Computed values

With hybrid DFT (HSE06), we obtain for the complex formed by a titanium dopant on a zirconium site and an oxygen vacancy in monoclinic ZrO2 (charge 0, spin 1, on the O site with 3 Zr at a mean 2.09 Å, about C1 symmetry) a N↑ − N↓ summed over all O atoms of 0.35 electrons, a N↑ − N↓ summed over all Ti atoms of 1.25 electrons and a N↑ − N↓ summed over all Zr atoms of 0.40 electrons.